Computed values

Mn substituted at Al sites of the NiAl(110)/wurtzite AlN(000-1) coincidence interface, N-terminated on the AlN side (interfacial solute density of one atom per 0.93 nm², 8:11 surface cells in coincidence at 12.4°, AlN side strained by 3.7% and -2.7%) was studied in r²SCAN (remark: not checked against measurements; an idealized interface, with no sites tried inside the AlN; the conductor would break within itself first), where its E_seg,FS (substitutional site in bulk NiAl, solute on the NiAl fracture surface, negative if favourable) equals -0.28 eV.